{"formula": "aminated m-HfO₂(001) surface with bridging NH₂ and bridging OH coverages of 3.8 and 3.8 nm⁻², respectively", "case": "C atom (in C4F5; bonded to 2 C, and to O of the surface) of reacted hexafluorobutadiene (split into C4F5 (on O) and F (on Hf)), coverage 0.95 per nm²", "xc": "r²SCAN on r²SCAN+rVV10 geometries", "remark": "the surface is metastable, as it has a lower form; other products may be lower", "net Bader charge of the carbon atom in the ground state [e]": 0.86, "Bader charge of C with the core hole (hole charge included) [e]": -0.55, "number of electrons gained by the adsorbate on core-hole formation from Bader analysis, which overestimates the charge transfer": 0.66}
{"formula": "amorphous In-Ga oxide (In:Ga = 1:2)", "case": "Ga atom (bonded to 4 O; to 6 O without the defect; 2.44 Å from the defect) at an O vacancy holding one H (charge -1; as H on metal; the missing O was bonded to 3 Ga; nearest metals Ga at 1.9 Å, Ga at 2.1 Å, Ga at 2.4 Å, Ga at 2.7 Å and Ga at 3.4 Å)", "xc": "HSE06 on r²SCAN geometries", "remark": "such values missed their lab check; a learned potential made the glass; it may ionize in a larger cell; metals trap two of the electrons, and in HSE06 such forms are almost never as stable as charge +1", "nuclear quadrupole coupling constant C_Q of ⁷¹Ga [MHz]": 24.7}
{"formula": "hydroxylated hexagonal La₂O₃(0001) (10.0 OH/nm²)", "case": "surface O atom (bonded to 3 La, and to Si of the adsorbate; 0.1 Å below the adsorbate-free surface's top heavy atom) beside reacted SiH2I2 (split into H2ISi (on O) and I (on La)), coverage 0.83 per nm²", "xc": "PBEsol ΔSCF on r²SCAN+rVV10 geometries", "remark": "its lab check passed, but had no case like this; one of several forms of this termination; the surface is metastable, as it has a lower form; other products may be lower; a little less sure, as it converged slowly", "binding energy Eb of the oxygen 1s level with respect to the vacuum level of the surface without adsorbates (calibrated to one measured line) [eV]": 534.00}
{"formula": "a-In-Zn-O (cation ratio In:Zn = 1:3)", "case": "O atom (bonded to 3 In and 1 Zn at 1.97 to 2.36 Å), defect-free, quenched sample 7", "xc": "DFT (r2SCAN)", "remark": "such values missed their lab check; a learned potential made the glass", "oxygen-17 quadrupolar coupling C_Q [MHz]": 4.10, "EFG asymmetry parameter η": 0.38}
{"formula": "ordered Hf₀.₅Zr₀.₅O₂", "sg": "Cmmm", "case": "Pd on the Zr site", "xc": "r²SCAN with HSE06 band edges", "remark": "less sure for a partly filled d or f shell; a charge may not be stable; the host's gap may be too narrow", "E(3-/4-) - E_VBM [eV]": 4.25, "E_CBM - E(3-/4-) [eV]": 1.05}
{"formula": "8-formula-unit BaTiO₃ perovskite supercell with 4 La substituted for Ba and 4 Ga for Ti", "case": "one quasi-random cell, stress-free, space group Cc, pseudocubic axes a ≤ b ≤ c", "xc": "DFT (LDA)", "remark": "the same calculation in PBEsol on the r2SCAN+rVV10 structure missed its lab check", "electronic dielectric constant along a": 5.62, "optical dielectric constant along the b axis": 5.62, "optical permittivity ε∞ along c": 5.68}
{"formula": "beta-Si₃N₄", "case": "C on the Si site neighboring Hf on the Si site, in its lowest form at each charge", "xc": "DD-r²SCAN", "remark": "the supercell may bias an open shell's anisotropy; not checked against measurements", "lowest eigenvalue of the elastic dipole tensor in charge state +1, with the Fermi level at the VBM (positive for lattice expansion) [eV]": 1.5, "middle principal elastic dipole moment at charge +1, Fermi level at VBM (sign convention: positive expands the crystal) [eV]": 4.6, "elastic dipole tensor, max. principal value (q = +1, EF at VBM, > 0 for expansion) [eV]": 27.6}
{"formula": "V_O + Cl near the interface of amorphous HfO₂ on single-layer WSe₂", "case": "2.0 Å into the amorphous HfO2 from interface 1", "xc": "HISS", "remark": "one site in one model; the defect moves or rebonds away from this site; includes a wider rearrangement of the stack; a lower structure may be missing; not checked against measurements", "atomic Cl binding energy (positive if bound), EF at the VBM of single-layer WSe₂ [eV]": 3.19, "energy to remove the bound Cl as a free atom, with EF at mid-gap in monolayer WSe₂ [eV]": 4.10, "Eb (>0 bound, free Cl atom reference) with EF at the CBM of ML WSe₂ [eV]": 5.01}
{"formula": "a-In-Ga-O (cation ratio In:Ga = 1:1)", "case": "O atom (bonded to 2 In and 1 Ga; 3.10 Å from the defect) at an O vacancy holding two H (charge +2; as one H on metal and a hydroxyl; the missing O was bonded to 3 In and 1 Ga; nearest metals In at 2.0 Å, In at 2.2 Å, Ga at 2.4 Å, In at 2.8 Å and In at 3.8 Å)", "xc": "DFT (r2SCAN)", "remark": "not checked against measurements; a learned potential made the glass; without the cell's charged background, about 0.2 eV higher per unit of positive charge; with the core hole its sign may differ", "O 1s binding energy shift in the initial-state approximation, relative to the O mean in the pristine film [eV]": 0.09, "initial-state O 1s core-level shift (CLS) from the same atom's binding energy in the pristine structure [eV]": 0.04}
{"formula": "thermally driven ALD of Cu on Cu(111) with copper 2,4-pentanedionate, Cu(C5H7O2)2, followed by CH₃CH₂OH", "case": "doses: 10 Pa for 2 s then 100 Pa for 10 s, with 5 s purges, acac: acetylacetonate", "xc": "a mean-field microkinetic model on optB88-vdW//rev-vdW-DF2 (worse than guessing on published processes)", "remark": "this model missed its lab check; the precursor already loosens a ligand as it lands; the model has no sink for the precursor's carbon, so any that stays limits growth; no growth of Cu, with solid C favoured; that may be false, as this functional puts deposition too far uphill; a gap in growth may be false, as a full layer can jam in the model", "net Cu growth per cycle at 200 °C [atoms/nm²]": 0.00}
{"formula": "gas-phase ion-pair formation e⁻ + Ag(Me-amd) → Ag⁺ + Me-amd⁻ + e⁻", "case": "Me-amd: N,N'-dimethylacetamidinato", "xc": "CCSD(T)//ωB97X-D3(BJ)", "remark": "not checked against measurements", "thermodynamic threshold (T = 0 K) [eV]": 7.83}
{"formula": "MgZnO2 (Pmc21) with Si on 3.12% of the Mg sites (6.6×10²⁰ cm⁻³)", "case": "ordered alloy, periodic array of neutral dopants, at the undoped r2SCAN lattice, no spin-orbit coupling", "xc": "DFT (r2SCAN)", "remark": "the same calculation in HSE06 missed its lab check", "shift of the absorption onset to higher energy on filling the rigid bands of the undoped host with as many electrons [eV]": 1.109, "optical mass for the same number of electrons added to the frozen bands of the undoped host [m0]": 0.506, "unscreened ħω_p (undoped host, rigid bands, same electron concentration) [eV]": 1.90}
{"formula": "acidic Al–O hydrolysis (cluster: AlCl₂(H₂O)-OAl(OH)₂(H₂O), model for: Al₂O₃, etchant: aq. H₃O⁺)", "case": "3 further explicit waters, etchant at 1 mol/L, hydrolysis", "xc": "ωB97M-V/SMD//B3LYP-D4", "remark": "this method missed its lab check; the change with temperature is unreliable; the metal has fewer neighbors than in many solids, so may react far more easily than its film; the metal may hold too few waters; ωB97M-V's barriers on metals are below measured ones; forms with a further bridge, which can be much lower, were left out", "maximum Gibbs energy rise from the reactants or any minimum to a later transition state at 80 °C [kJ/mol]": 31.2, "log10 of the pseudo-first-order Eyring rate constant per bond in s⁻¹ at 80 °C and 1 mol/L etchant": 8.2, "maximum Gibbs energy rise from the reactants or any minimum to a later transition state at 160 °C [kJ/mol]": 30.4, "log10 of the pseudo-first-order Eyring rate constant per bond in s⁻¹ at 160 °C and 1 mol/L etchant": 9.3}
{"formula": "bixbyite In₂O₃(001) capped with amorphous Al₂O₃", "case": "Fe on In's site with added H (charge +1; spin moment 5 μB; 3.8 Å into the bixbyite In2O3 from the interface; nearest its centre are Fe at 1.1 Å, H at 1.1 Å and O at 1.3 Å) in a stack", "xc": "PBEsol on HSE06 geometries", "remark": "atoms' shifts narrowly missed their lab check; one small model of the interface", "defect-induced initial-state O 1s core-level shift for one atom 3.9 Å from the defect center [eV]": 0.35, "defect-induced initial-state O 1s core-level shift for one atom 4.0 Å from the defect center [eV]": 0.29, "defect-induced initial-state In 3d core-level shift for one atom 4.1 Å from the defect center [eV]": 0.25, "defect-induced initial-state In 3d core-level shift for one atom 4.2 Å from the defect center [eV]": 0.29}
{"formula": "CH₂CHCH₂* → CH₂CCH₂* + H* on the Ni-terminated δ-Ni₂Si(100) surface (b < a < c setting) with 1.9 Cl/nm² preadsorbed", "case": "1.05 nm² cell", "xc": "optB88-vdW//rev-vdW-DF2", "remark": "the same calculation in rev-vdW-DF2 missed its lab check on clean surfaces' barriers; the layer rearranges into a higher form than its reference, and a lower one may exist", "reverse activation barrier from the separately adsorbed products [eV]": 0.27}
{"formula": "Ge–O scission by OH⁻(aq) in the Ge(OH)₂F-OSiH₃ cluster representing the oxide of SiGe", "case": "3 further explicit waters, etchant at 1 mol/L, associative path", "xc": "LC-ωPBE-D3(BJ)/SMD//B3LYP-D4", "remark": "this method missed its lab check; in ωB97M-V/SMD it lies below a neighboring minimum, so is no barrier from that side", "G(TS3, 2 H transfers) − ΣG(isolated reactants) at 25 °C [kJ/mol]": 4.0}
{"formula": "4H-SiC", "sg": "P63mc", "case": "Ga on Si's site next to Mg on Si's site, 4H polytype, charge -1, spin 1, on the hexagonal site of Si and the quasi-cubic site of Si, about C1 symmetry, nucleus: C with 3 Si at 1.85 to 1.87 Å and 1 Mg at 2.16 Å, 3.53 Å from the atom with the most spin", "xc": "PBEsol on HSE06 geometries", "remark": "the ground state is unsure", "isotropic HFCC for ¹³C [MHz]": 11.4, "dipolar part of the ¹³C hyperfine interaction, (A∥ − A_iso)/2 [MHz]": 15.9, "N↑ − N↓ in the atom's Voronoi cell [electrons]": 0.344}
{"formula": "H interstitial near the interface between Al₂O₃ and In-terminated InP(001)", "case": "9.1 Å into the InP from interface 1, the upper cation-terminated (001) face of InP against Al2O3, bonded to 1 P at charge +1, bonded to 1 In at charge -1", "xc": "HISS", "remark": "one site in one model; its depth differs with its charge; the same calculation in HSE06 missed its lab check", "Hubbard U of the defect level, U_eff, with q = 0 as the middle charge state [eV]": -0.66}
{"formula": "Rh(CO)₂ adsorbed on I-precovered Rh(111) with 2.5 I atoms per nm²", "case": "1.57 nm² cell", "xc": "rev-vdW-DF2", "remark": "a ligand is bound by another atom than usual", "d_min(Rh_ads-Rh_surf) [Å]": 2.53, "smallest bond length between C of the adsorbate and Rh of the surface [Å]": 2.00, "r(Rh–C) within the adsorbate [Å]": 1.91, "length of the longest C-O bond within the adsorbed species [Å]": 1.25, "r(Rh–O) within the adsorbate [Å]": 2.18}
{"formula": "tetragonal TiTaN₂", "sg": "I4₁/amd", "case": "vacancy-assisted diffusion of substitutional Pt on N sites, an ordered alloy", "xc": "DFT (r2SCAN)", "remark": "not checked against measurements; activation energies built on it missed their lab check", "Em along [010] [eV]": 2.71, "upper bound on the migration barrier for three-dimensional diffusion [eV]": 2.82, "maximum saddle-point energy of the dopant-moving jumps, with the lowest dopant–vacancy pair as zero [eV]": 1.97}
{"formula": "rutile GeO2", "sg": "P42/mnm", "case": "As on Ge's site next to Si on Ge's site, charge -1", "xc": "DFT (r2SCAN)", "Bader effective charge of an individual Ge atom at a distance of 4.3 Å from the defect center [e]": 2.57, "Bader effective charge of an individual Ge atom at a distance of 4.4 Å from the defect center [e]": 2.59}
{"formula": "ZrCl4 adsorbed on fluorinated wurtzite ZnO(0001), with 5.6 bridging F per nm²", "case": "coverage 0.92 per nm², reacted: split into ZrFCl3 (with F from the surface, on F and Zn) and Cl (on Zn), 1 Zr-Cl bond opened", "xc": "RPBE-D3//r²SCAN+rVV10", "remark": "not checked against measurements; the slab has an unscreened polarization field; other products may be lower", "reactive chemisorption energy, gas-phase reference (negative = exothermic) [eV]": -2.48}
{"formula": "the reaction MoBr4* + Si* → MoBr3* + SiBr* on Si-terminated Mo3Si(110) precovered with 8.9 Si per nm²", "case": "1.35 nm² cell", "xc": "optB88-vdW//rev-vdW-DF2", "remark": "the same calculation in rev-vdW-DF2 missed its lab check on clean surfaces' barriers; only an estimate, as no saddle converged", "transition-state energy relative to that on the clean surface, both referenced to the gas phase [eV]": 1.61}
{"formula": "(OH + H)/Si(100)-(2×1) (one pair per dimer, all OH on one side of the row)", "case": "Al atom (in C6H19AlN3; bonded to 3 N, and to O of the surface) of reacted Al(NMe2)3 (turned into C6H19AlN3 (with H from the slab, on O)), coverage 0.85 per nm²", "xc": "r²SCAN ΔSCF on r²SCAN+rVV10 geometries", "remark": "not checked against measurements; the surface is metastable, as it has a lower form; other products may be lower", "core-level Al 2p3/2 binding-energy shift (relative to Al bonded to 3 N in gaseous Al(NMe2)3) [eV]": -0.68, "initial-state part of the Al 2p3/2 shift (relative to Al bonded to 3 N in gaseous Al(NMe2)3) [eV]": 0.43, "final-state (screening) part of the Al 2p3/2 shift (relative to Al bonded to 3 N in gaseous Al(NMe2)3) [eV]": -1.11}
{"formula": "β-ZrF4(-111)", "case": "ligand transfer F* + Al(C2H5)3 → C2H5* + AlF(C2H5)2, which hands C2H5 to a top Zr atom (originally bonded to 6 F), 1.80 nm² cell", "xc": "RPBE//r²SCAN+rVV10", "remark": "not checked against measurements", "energy of the lowest-energy bound state located relative to the separated reactants [eV]": 0.31, "ΔE_rxn from the most strongly bound state found to the separated products [eV]": 0.12}
{"formula": "a-Ga-Zn-O (cation ratio Ga:Zn = 2:1)", "case": "Ga atom (bonded to 4 O; 3.23 Å from the defect) at interstitial H (charge -1; as H on metal; nearest metals Ga at 1.6 Å, Ga at 2.5 Å, Zn at 2.6 Å, Ga at 2.9 Å and Ga at 3.1 Å)", "xc": "LAK on r²SCAN geometries", "remark": "such values missed their lab check; a learned potential made the glass; usually not the lowest form at this charge", "nuclear quadrupole coupling constant C_Q of ⁷¹Ga [MHz]": 10.7}
{"formula": "Y_1 on Pt(100)", "xc": "r²SCAN+rVV10", "remark": "this method missed its lab check on metal adatoms", "adatom adsorption energy, E_ads = E(slab+atom) − E(slab) − E(atom) [eV]": -8.357}
{"formula": "a-In-Zn-O (cation ratio In:Zn = 1:1)", "case": "O atom (bonded to 2 In and 1 Zn; 3.69 Å from the defect) at an O vacancy holding one H (charge -1; as H on metal; the missing O was bonded to 3 In; nearest metals In at 2.1 Å, In at 2.2 Å, In at 2.3 Å, Zn at 3.1 Å and Zn at 3.2 Å)", "xc": "DFT (r2SCAN)", "remark": "not checked against measurements; a learned potential made the glass; it may ionize in a larger cell; metals trap two of the electrons, and in HSE06 such forms are almost never as stable as charge +1; without the cell's charged background, about 0.2 eV higher per unit of positive charge; with the core hole its sign may differ", "O 1s binding energy shift in the initial-state approximation, relative to the O mean in the pristine film [eV]": -0.23, "initial-state O 1s core-level shift (CLS) from the same atom's binding energy in the pristine structure [eV]": -0.03}
{"formula": "gas-phase abstraction Ru(MeCp)2 + OH → Ru(cyclo[C(CH2)CHCHCHCH])(MeCp) + H2O", "xc": "r²SCAN-D4//ωB97X-D3(BJ)", "remark": "the same calculation in ωB97M-V missed its lab check on transition metals' reaction enthalpies", "298 K reaction enthalpy [kJ/mol]": -113.8}
{"formula": "GaMe3 adsorbed on α-cristobalite SiO2(101) with 4.9 OCH3 per nm²", "case": "coverage 0.61 per nm², reacted: split into GaC2H6 (on O) and C2H6 (with CH3 from the surface, unbound), 1 Ga-C bond opened", "xc": "HSE06-D3//r²SCAN+rVV10", "remark": "not checked against measurements; other products may be lower", "reactive chemisorption energy, gas-phase reference (negative = exothermic) [eV]": -2.27}
{"formula": "Si(SiH₃)(OH)₂-H + HF + H₃O⁺ (aq), Si-H bond cleavage (Si cluster)", "case": "3 further explicit waters, etchant at 1 mol/L, its parts already together, associative path", "xc": "DLPNO-CCSD(T)/CBS//B3LYP-D4 plus ωB97M-V/SMD solvation", "remark": "this method missed its lab check", "maximum Gibbs energy rise from the reactants or any minimum to a later transition state at 25 °C [kJ/mol]": 72.9, "log10 of the per-bond transition state theory rate in s⁻¹ at 25 °C with 1 M preformed etchant complex": 0.0}
{"formula": "GaN(0001), with three F for every four top Ga atoms, after replacing 1.9 N per nm² by 3 F each", "case": "reaction N(surface) + 3/2 F2(g) → 3 F(surface) + 1/2 N2(g), 1.05 nm² cell", "xc": "r²SCAN+rVV10", "remark": "not checked against measurements; the polar slab has an unscreened field", "mean reaction energy between zero coverage and this coverage [eV]": -10.48}